First-principles data

compound, symmetry, system, theory, average volume per atom [Å³ per atom]
Co4CuSe8, "F-43m, #216", +1.2% uniaxial strain along [001], vdW-DF3-opt1, 18
Ca4Zn2N2BiSb, "P4/mmm, #123", P4/mmm order with 0% unlike pairs, r2SCAN, 20
V6PdPt, "Pm-3, #200", -, r2SCAN, 14
indium monoselenide (InSe), "I4/mmm, #139", -, r2SCAN, 25